Computed values

Formula & Symmetry & System & Method & Calculated electronic band gap [eV] \\
\hline
Ga$_2$Al$_2$As$_3$Bi & Pm & biaxial ε$_∥$ = +3%, (001) plane & vdW-DF2 & 0.00 \\
GeSi$_7$ & P-43m & biaxial ε$_∥$ = -1.5%, (001) plane & HSE06@PBE & 0.82 \\
Sc2GeSb2Se7 & P-3m1 & -0.75% biaxial strain in the (0001) plane & HSE06 hybrid DFT & 0.71 \\
HfVGeO$_6$ & P3m1 & under 10 GPa & HSE06 hybrid DFT & 0.00 \\